When Zn4Sn5Bi6Te (F-43m) is calculated with r2SCAN with spin-orbit coupling, the band gap calculated with r2SCAN including spin-orbit coupling is 0.00 eV.
We ran r2SCAN with spin-orbit coupling on Pb2PoS (R-3m) and found that its band gap calculated with r2SCAN including spin-orbit coupling is 0.00 eV.
When NiSnTe (P213) is calculated with r2SCAN with spin-orbit coupling, the band gap calculated with r2SCAN including spin-orbit coupling is 0.00 eV.
When GeSb2Po2Te2 (R-3m) is calculated with r2SCAN with spin-orbit coupling, the band gap calculated with r2SCAN including spin-orbit coupling is 0.03 eV.
We ran r2SCAN with spin-orbit coupling on Bi2PoTe2 (C2/m) and found that its band gap calculated with r2SCAN including spin-orbit coupling is 0.00 eV.
We ran r2SCAN with spin-orbit coupling on BaSr3Ag4Bi4 (C2/m) and found that its band gap calculated with r2SCAN including spin-orbit coupling is 0.00 eV.